Computed values

hexagonal Y3IrI3 (P63/mcm) by r2SCAN+rVV10 => largest intraband plasma frequency 2.12 eV, plasma frequency ratio (largest/intermediate) 2.3
hexagonal LiTaO2 (P63/mmc) by HSE06 (remark: without LO-TO splitting) => highest-frequency Γ mode without LO–TO splitting 704 cm^-1